Computed values

| Compound | Space group | Case | Functional | Result |
|---|---|---|---|---|
| LaYBi | I4/mmm | - | r²SCAN | density 7.33 g/cm³; energy above competing phases 21 meV/atom; cohesive energy 4.30 eV/atom; states at Fermi level 0.63 per eV per atom |
| FeAl3 | P42/mnm | - | r2SCAN+rVV10 | net moment 0.00 μB/atom |
| GaIr₂ | Pnma, #62 | - | r2SCANh | volume 14.0 Å³/atom |
| PbGe2O6 | P42/mnm | - | HSE06 | computed band gap 1.86 eV |
| LuRh₇ | Fm3̄m, #225 | - | r²SCAN | spin polarisation of the current, negative for the minority spin 0.00 %; lowest plasma frequency of any direction 6.74 eV; highest plasma frequency of any direction 6.74 eV; resistivity times mean free path 6.2 10⁻¹⁶ Ω m²; resistivity times mean free path, along the best axis 6.2 10⁻¹⁶ Ω m²; resistivity times mean free path, along the worst axis 6.2 10⁻¹⁶ Ω m² |
| Hf2TaC2 | C2/c | (10-1) surface | r²SCAN | work function 3.63 eV |
| GeNi₃Ti₂ | P6₃/mmc, #194 | (101̄2)-oriented surface | r²SCAN | surface energy 2.06 J/m2 |
| C₃Mo₂V₂ | C2/m, #12 | - | r²SCAN | density 7.40 g/cm³; energy above competing phases 63 meV/atom; cohesive energy 6.56 eV/atom; states at Fermi level 0.50 per eV per atom |